{"formula": "Rb2Pu3S6", "sg": "C2/m", "xc": "r2SCAN+rVV10", "minimum Pu–S interatomic distance [Å]": 2.74, "minimum Rb–S interatomic distance [Å]": 3.35}
{"formula": "BaSrNiO4", "sg": "I4mm", "xc": "r2SCAN+U", "ωp [eV]": 1.93, "rms electron group velocity at EF [×10⁵ m/s]": 1.77, "product of electrical resistivity ρ and carrier mean free path λ [×10⁻¹⁶ Ω m²]": 28.7, "min. plasma freq. [eV]": 1.21, "maximum Drude plasma frequency [eV]": 2.21, "resistivity scaling figure of merit ρλ for the best axis [×10⁻¹⁶ Ω m²]": 24.9}
{"formula": "Mo5Pt4", "sg": "I4/mmm", "xc": "DFT-r2SCAN", "D(EF) [per eV per atom]": 0.75}
{"formula": "Cs2CuBrCl6", "sg": "I4/mmm", "xc": "r2SCAN+rVV10 shifted to the HSE06 gap", "real part of the refractive index at 589 nm with the electric field perpendicular to c": 0.83, "refractive index n in the crystallographic c direction at λ = 589 nm": 2.42}
{"formula": "Ac2BiI2", "sg": "R-3m", "xc": "r2SCAN+rVV10", "minimum Bi–Ac interatomic distance [Å]": 3.34, "minimum Ac–I interatomic distance [Å]": 3.42}
{"formula": "ScNiCu2", "sg": "I-4m2", "xc": "DFT-r2SCAN", "minimum Ni–Cu interatomic distance [Å]": 2.64, "minimum Sc–Cu interatomic distance [Å]": 2.64}
{"formula": "Ti4FeIr", "sg": "P4/mmm", "xc": "DFT-r2SCAN", "ratio of absorption cross-section to particle volume for a small sphere suspended in water at wavelengths of 400 to 700 nm [μm²/μm³]": 9.9, "ratio of absorption cross-section to particle volume for a small sphere suspended in water at wavelengths of 700 to 1350 nm [μm²/μm³]": 3.6}
{"formula": "MoNi9Ge2", "sg": "P4/mmm", "xc": "DFT-r2SCAN", "average QTAIM atomic volume of Mo [Å3]": 12.7, "average QTAIM atomic volume of Ni [Å3]": 10.8, "average QTAIM atomic volume of Ge [Å3]": 12.7}
{"formula": "lithium superoxide", "sg": "Immm", "xc": "DFT-r2SCAN", "average QTAIM atomic volume of Li [Å3]": 3.0, "average QTAIM atomic volume of O [Å3]": 12.0}
{"formula": "Y2Au3Ga", "sg": "Pmm2", "xc": "DFT-r2SCAN", "remark": "metallic, and in good metals electrons carry most of the heat", "Pugh's ductility index (B/G)": 2.95, "vl [km s⁻¹]": 3.61, "transverse speed of sound [km s⁻¹]": 1.75, "Debye-averaged speed of sound [km s⁻¹]": 1.96, "Debye characteristic temperature [K]": 211, "minimum lattice thermal conductivity κ_min [W m⁻¹ K⁻¹]": 0.52}
{"formula": "Sc5PS4", "sg": "Immm", "xc": "DFT-r2SCAN", "orbital-resolved DOS at EF for Sc 3d (eV⁻¹ per Sc atom)": 0.80, "orbital-resolved DOS at EF for P 3p (eV⁻¹ per P atom)": 0.082, "orbital-resolved DOS at EF for S 3p (eV⁻¹ per S atom)": 0.064}
{"formula": "Ga2Ti7O6", "sg": "C2/m", "xc": "DFT-HSE06", "theoretical E_gap [eV]": 0.00}
{"formula": "AlB2-type gadolinium disilicide", "xc": "DFT-r2SCAN", "mean net atomic charge of Gd from Bader analysis [e]": 1.46, "mean net atomic charge of Si from Bader analysis [e]": -0.73}
{"formula": "Ba2MgIn2P4", "sg": "C2/m", "xc": "r2SCAN+rVV10", "average QTAIM atomic volume of Ba [Å3]": 27.1, "average QTAIM atomic volume of Mg [Å3]": 6.9, "average QTAIM atomic volume of In [Å3]": 19.8, "average QTAIM atomic volume of P [Å3]": 32.4}
{"formula": "InZrS2", "sg": "P-3m1", "xc": "DFT-r2SCAN", "real permittivity ε′ at 633 nm": 2.7, "dielectric loss factor ε″ at 633 nm wavelength": 2.3}
{"formula": "La2Mg3Ag2", "sg": "C2/m", "xc": "DFT-r2SCAN", "Vzz(La) [×10²¹ V/m²]": 4.13, "EFG asymmetry parameter η at the La site": 0.43, "La NQCC (absolute value) [MHz]": 20.6, "max. NQR freq. (La) [MHz]": 4.33, "Vzz(Ag) [×10²¹ V/m²]": 10.7, "EFG asymmetry parameter η at the Ag site": 0.22}